Simulation summary

Compound & Symmetry & Method & Remark & E$_{f}$ [eV/atom] \\
\hline
triclinic C$_{24}$H$_{15}$AsF$_{6}$O$_{8}$S$_{8}$ & P$\bar{1}$, #2 & rVV10 & - & -0.48 \\
rhombohedral MnFe$_{3}$Si$_{4}$ & R3, #146 & MACE-MPA-0 (machine-learned potential) & - & -0.50 \\
monoclinic Nb$_{3}$TeSe$_{5}$ & Cm, #8 & PET-OMat-S (machine-learned potential) & doubtful: it includes the strain energy of another functional's geometry & -0.75 \\
rhombohedral Sr$_{3}$Rh$_{7}$Cu$_{2}$ & R$\bar{3}$m, #166 & BEEF-vdW & doubtful: it includes the strain energy of another functional's geometry & -0.20 \\
LiHfPtGa & F-43m & DFT-HSE06 & - & -0.97 \\
cubic Cd$_{3}$PbSe$_{4}$ & Pm$\bar{3}$m, #221 & PET-MAD-S 1.6 (machine-learned potential) & - & -0.62 \\
cubic PtTi$_{7}$ & Fm$\bar{3}$m, #225 & DFT-PBEsol & - & -0.16 \\
hexagonal ordered Ga$_{0.5}$Al$_{0.5}$Sb & P6$_{3}$mc, #186 & rev-vdW-DF2 & - & 0.06 \\
rhombohedral ScSbY$_{2}$O$_{6}$ & R3, #146 & DFT-r2SCAN & - & -3.17 \\
cubic NaBaZnBi & F$\bar{4}$3m, #216 & DFT-r2SCAN & - & -0.51 \\
orthorhombic Ca$_{3}$LuNP$_{2}$ & Immm, #71 & MACE-MPA-0 (machine-learned potential) & - & -1.24 \\
rhombohedral Cs$_{3}$In$_{3}$P$_{2}$ & R$\bar{3}$m, #166 & DFT-r2SCAN & - & -0.15 \\
trigonal In$_{2}$TiF$_{6}$ & P$\bar{3}$m1, #164 & DFT-r2SCAN & - & -2.88 \\
hexagonal NaBeP & P6$_{3}$/mmc, #194 & RPA@r2SCAN & - & -0.62 \\
CaS2 & C2/c & DFT-HSE06 & - & -1.43 \\
tetragonal YIn$_{2}$As$_{3}$ & I4/mmm, #139 & SevenNet-l3i5 (machine-learned potential) & - & -0.49 \\